Computed values

At the r2SCAN level, amorphous Mo0.44B0.4N0.1W0.06 (remark: a learned potential made the glass; this method failed its lab check) shows a total thermal conductivity (100 K) of 1.87 W/(m K), a total thermal conductivity (150 K) of 2.70 W/(m K), a total thermal conductivity (200 K) of 3.49 W/(m K), a total thermal conductivity (250 K) of 4.25 W/(m K), a total thermal conductivity (400 K) of 6.50 W/(m K) and a total thermal conductivity (500 K) of 8.00 W/(m K). At the r2SCAN level, amorphous Ta0.62Si0.23B0.08Ni0.07 (remark: a learned potential made the glass; this method failed its lab check) shows a total thermal conductivity (600 K) of 8.12 W/(m K). At the r2SCAN level, amorphous W0.55B0.4Ta0.05 (remark: a learned potential made the glass; this method failed its lab check) shows a total thermal conductivity (600 K) of 9.18 W/(m K). At the r2SCAN level, amorphous Zr0.63Ti0.37 (remark: a learned potential made the glass; some cells are partly ordered; this method failed its lab check) shows a total thermal conductivity (600 K) of 10.3 W/(m K). According to r2SCAN, amorphous Ni0.64Si0.36 (remark: a learned potential made the glass; some cells are partly ordered; this method failed its lab check) has a total thermal conductivity (100 K) of 2.05 W/(m K), a total thermal conductivity (150 K) of 2.92 W/(m K), a total thermal conductivity (200 K) of 3.71 W/(m K), a total thermal conductivity (250 K) of 4.49 W/(m K), a total thermal conductivity (400 K) of 6.84 W/(m K) and a total thermal conductivity (500 K) of 8.44 W/(m K). At the r2SCAN level, amorphous Mg61Ta32Ni7 (remark: a learned potential made the glass; the alloy has partly unmixed; some cells are partly ordered; this method failed its lab check) shows a total thermal conductivity (100 K) of 2.08 W/(m K), a total thermal conductivity (150 K) of 3.01 W/(m K), a total thermal conductivity (200 K) of 3.91 W/(m K), a total thermal conductivity (250 K) of 4.81 W/(m K), a total thermal conductivity (400 K) of 7.54 W/(m K) and a total thermal conductivity (500 K) of 9.38 W/(m K). According to r2SCAN, amorphous tungsten-boron (60 at.% W and 40 at.% B) (remark: a learned potential made the glass; this method failed its lab check) has a total thermal conductivity (100 K) of 1.93 W/(m K), a total thermal conductivity (150 K) of 2.71 W/(m K), a total thermal conductivity (200 K) of 3.46 W/(m K), a total thermal conductivity (250 K) of 4.18 W/(m K), a total thermal conductivity (400 K) of 6.32 W/(m K) and a total thermal conductivity (500 K) of 7.76 W/(m K). According to r2SCAN, amorphous Zr70Cu30 (remark: a learned potential made the glass; this method failed its lab check) has a total thermal conductivity (100 K) of 2.04 W/(m K), a total thermal conductivity (150 K) of 2.87 W/(m K), a total thermal conductivity (200 K) of 3.67 W/(m K), a total thermal conductivity (250 K) of 4.45 W/(m K), a total thermal conductivity (400 K) of 6.79 W/(m K) and a total thermal conductivity (500 K) of 8.37 W/(m K). At the r2SCAN level, amorphous Ta65Ni35 (remark: a learned potential made the glass; this method failed its lab check) shows a total thermal conductivity (600 K) of 9.99 W/(m K). At the r2SCAN level, amorphous calcium-aluminum (60 at.% Ca and 40 at.% Al) (remark: a learned potential made the glass; this method failed its lab check) shows a total thermal conductivity (100 K) of 1.38 W/(m K), a total thermal conductivity (150 K) of 1.95 W/(m K), a total thermal conductivity (200 K) of 2.50 W/(m K), a total thermal conductivity (250 K) of 3.04 W/(m K), a total thermal conductivity (400 K) of 4.65 W/(m K) and a total thermal conductivity (500 K) of 5.74 W/(m K). At the r2SCAN level, amorphous W68Ta21Si11 (remark: a learned potential made the glass; this method failed its lab check) shows a total thermal conductivity (100 K) of 2.00 W/(m K), a total thermal conductivity (150 K) of 2.82 W/(m K), a total thermal conductivity (200 K) of 3.60 W/(m K), a total thermal conductivity (250 K) of 4.37 W/(m K), a total thermal conductivity (400 K) of 6.65 W/(m K) and a total thermal conductivity (500 K) of 8.21 W/(m K). At the r2SCAN level, amorphous W76B24 (remark: a learned potential made the glass; this method failed its lab check) shows a total thermal conductivity (600 K) of 9.97 W/(m K). At the r2SCAN level, amorphous Ni63Si28Cu9 (remark: a learned potential made the glass; some cells are partly ordered; this method failed its lab check) shows a total thermal conductivity (100 K) of 2.68 W/(m K), a total thermal conductivity (150 K) of 3.87 W/(m K), a total thermal conductivity (200 K) of 4.99 W/(m K), a total thermal conductivity (250 K) of 6.09 W/(m K), a total thermal conductivity (400 K) of 9.27 W/(m K) and a total thermal conductivity (500 K) of 11.3 W/(m K). At the r2SCAN level, amorphous Mo0.61Ti0.26Al0.13 (remark: a learned potential made the glass; some cells are partly ordered; this method failed its lab check) shows a total thermal conductivity (100 K) of 2.34 W/(m K), a total thermal conductivity (150 K) of 3.34 W/(m K), a total thermal conductivity (200 K) of 4.27 W/(m K), a total thermal conductivity (250 K) of 5.18 W/(m K), a total thermal conductivity (400 K) of 7.87 W/(m K) and a total thermal conductivity (500 K) of 9.69 W/(m K). According to r2SCAN, amorphous Zr50N40Ir10 (remark: a learned potential made the glass; this method failed its lab check) has a total thermal conductivity (600 K) of 4.54 W/(m K). According to r2SCAN, amorphous Ni50Mo32W18 (remark: a learned potential made the glass; some cells are partly ordered; this method failed its lab check) has a total thermal conductivity (100 K) of 2.49 W/(m K), a total thermal conductivity (150 K) of 3.58 W/(m K), a total thermal conductivity (200 K) of 4.60 W/(m K), a total thermal conductivity (250 K) of 5.61 W/(m K), a total thermal conductivity (400 K) of 8.59 W/(m K) and a total thermal conductivity (500 K) of 10.6 W/(m K). At the r2SCAN level, amorphous Zr0.71Ta0.19Cu0.1 (remark: a learned potential made the glass; some cells are partly ordered; this method failed its lab check) shows a total thermal conductivity (100 K) of 2.11 W/(m K), a total thermal conductivity (150 K) of 2.99 W/(m K), a total thermal conductivity (200 K) of 3.85 W/(m K), a total thermal conductivity (250 K) of 4.70 W/(m K), a total thermal conductivity (400 K) of 7.28 W/(m K) and a total thermal conductivity (500 K) of 9.03 W/(m K). At the r2SCAN level, amorphous nickel-yttrium (50 at.% Ni and 50 at.% Y) (remark: a learned potential made the glass; this method failed its lab check) shows a total thermal conductivity (100 K) of 1.72 W/(m K), a total thermal conductivity (150 K) of 2.41 W/(m K), a total thermal conductivity (200 K) of 3.08 W/(m K), a total thermal conductivity (250 K) of 3.73 W/(m K), a total thermal conductivity (400 K) of 5.68 W/(m K) and a total thermal conductivity (500 K) of 6.99 W/(m K). At the r2SCAN level, amorphous Ni0.68Ti0.12Ta0.11N0.09 (remark: a learned potential made the glass; this method failed its lab check) shows a total thermal conductivity (600 K) of 9.75 W/(m K). At the r2SCAN level, amorphous Zr0.54Ni0.21Cu0.17Si0.08 (remark: a learned potential made the glass; this method failed its lab check) shows a total thermal conductivity (600 K) of 8.59 W/(m K). According to r2SCAN, amorphous W60Si40 (remark: a learned potential made the glass; this method failed its lab check) has a total thermal conductivity (600 K) of 8.31 W/(m K). According to r2SCAN, amorphous Ni0.52W0.36N0.12 (remark: a learned potential made the glass; this method failed its lab check) has a total thermal conductivity (600 K) of 9.75 W/(m K). At the r2SCAN level, amorphous Ni0.5Ti0.28B0.22 (remark: a learned potential made the glass; this method failed its lab check) shows a total thermal conductivity (600 K) of 7.95 W/(m K). According to r2SCAN, amorphous Zr0.75Ti0.18Si0.07 (remark: a learned potential made the glass; some cells are partly ordered; this method failed its lab check) has a total thermal conductivity (600 K) of 9.95 W/(m K). At the r2SCAN level, amorphous Ti50Zr50 (remark: a learned potential made the glass; this method failed its lab check) shows a total thermal conductivity (600 K) of 10.0 W/(m K). According to r2SCAN, amorphous W71Mg29 (remark: a learned potential made the glass; the alloy has partly unmixed; some cells are partly ordered; this method failed its lab check) has a total thermal conductivity (100 K) of 1.82 W/(m K), a total thermal conductivity (150 K) of 2.59 W/(m K), a total thermal conductivity (200 K) of 3.35 W/(m K), a total thermal conductivity (250 K) of 4.10 W/(m K), a total thermal conductivity (400 K) of 6.35 W/(m K) and a total thermal conductivity (500 K) of 7.87 W/(m K). According to r2SCAN, amorphous Ni0.57Zn0.43 (remark: a learned potential made the glass; some cells are partly ordered; this method failed its lab check) has a total thermal conductivity (100 K) of 3.87 W/(m K), a total thermal conductivity (150 K) of 5.59 W/(m K), a total thermal conductivity (200 K) of 7.20 W/(m K), a total thermal conductivity (250 K) of 8.74 W/(m K), a total thermal conductivity (400 K) of 13.2 W/(m K) and a total thermal conductivity (500 K) of 16.0 W/(m K). At the r2SCAN level, amorphous Ni0.61Pt0.22B0.17 (remark: a learned potential made the glass; this method failed its lab check) shows a total thermal conductivity (100 K) of 3.14 W/(m K), a total thermal conductivity (150 K) of 4.59 W/(m K), a total thermal conductivity (200 K) of 6.03 W/(m K), a total thermal conductivity (250 K) of 7.47 W/(m K), a total thermal conductivity (400 K) of 11.9 W/(m K) and a total thermal conductivity (500 K) of 14.9 W/(m K). According to r2SCAN, amorphous Ti0.5Cu0.29B0.21 (remark: a learned potential made the glass; this method failed its lab check) has a total thermal conductivity (600 K) of 8.32 W/(m K).